DFT results

When Si: silicon with 3 Au added and 1 Si removed, in charge state −1, structure 7962ed is calculated with PBEsol, the energy from the start is 0.46 eV.